First-principles data

At the r2SCAN+rVV10 level, Nb$_2$O$_3$F$_3$ [R-3m] shows a highest Drude plasma frequency along any direction of 3.72 eV.
According to r2SCAN+DMFT at 600 K, La$_2$Bi$_2$Ti$_2$O$_3$ [I4/mmm] (double counting: following, kelvin: 600) has a magnetic-ion PDOS normalized to the total DOS at the poorer DMFT gap edge (0 when the gap is absent or determined by a wide band) of 0.00 %.